When an adsorbed Co monomer on ML 1T-SnS2 (including reactive configurations with the surface) is calculated with DFT (PBEsol) (remark: the same calculation in r2SCAN+rVV10 missed its lab check; it reacts with the surface, and a lower structure may well be missing), the −E_ads, relative to the free atom (positive for stable adsorption) is 5.10 eV.
When gaseous Zr(iPr)(OMe)3 (name: isopropyltrimethoxozirconium) is calculated with binary-encounter-Bethe (BEB) theory on Hartree-Fock orbitals with an ωB97M-V threshold (remark: not checked against measurements; Hartree-Fock's electronic state may differ from DFT's), the total electron ionization cross section at 50 eV is 23.2 Å², the total electron ionization cross section at 70 eV is 25.1 Å², the total electron ionization cross section at 100 eV is 24.9 Å², the total electron ionization cross section at 200 eV is 20.3 Å², the total electron ionization cross section at 500 eV is 12.1 Å² and the total electron ionization cross section at 1000 eV is 7.42 Å².
When an In atom (bonded to 5 O at 2.05 to 2.15 Å) in a-In–Ga–Zn–O with cation ratio In:Ga:Zn = 1:1:4 (defect-free, melt-quenched sample 1) is calculated with r2SCAN with semicore states (remark: such values missed their lab check, which had only other elements; a learned potential made the glass), the ¹¹⁵In C_Q is 241 MHz.
We ran HISS on Ag_Ga in InGaZnO4 [P2/m] (cation-ordered structure, total magnetic moment 1 μB for q = -1 and 0 μB for q = -2) (remark: this method missed its lab check) and found that its double acceptor level (-1/-2) above E_v is 3.14 eV and its double acceptor level (-1/-2) below E_c is 0.90 eV.
When the gas-phase dissociative ionization e⁻ + Mo(CO)5(PMe3) → Mo(CO)4(PMe3) + CO⁺ + 2 e⁻ is calculated with B2GP-PLYP-D3(BJ)//ωB97X-D3(BJ) (remark: not checked against measurements), the minimum energy thermochemically required for the reaction at 0 K is 15.84 eV.
When cyclo[CH2CH2CH2CH2CH2CH2]* + * → cyclo[CH2CH2CH2CH2CH2CH]* + H* over W(110) is calculated with r2SCAN+rVV10//rev-vdW-DF2 (remark: not checked against measurements), the ΔE_rxn (species adsorbed separately) is -0.58 eV.
When an In atom (bonded to 6 O at 2.11 to 2.34 Å) in a-InGaO (In:Ga = 2:1) (defect-free, melt-quenched sample 1) is calculated with LAK on r2SCAN geometries (remark: such values missed their lab check, which had only other elements; a learned potential made the glass), the ¹¹⁵In C_Q is -92 MHz.
When an isolated system of one neutral magnesium atom and one neutral bismuth atom (lowest electronic state found, relative to the separated-atom limit) is calculated with scalar-relativistic LDA (remark: not checked against measurements; lacks spin-orbit coupling, which matters here), the interaction energy at a separation of 1.6 Å is 12.07 eV, the interaction energy at a separation of 1.8 Å is 5.233 eV, the interaction energy at a separation of 2 Å is 1.739 eV, the interaction energy at a separation of 2.2 Å is 0.041 eV, the interaction energy at a separation of 2.4 Å is -0.669 eV and the interaction energy at a separation of 2.6 Å is -0.845 eV.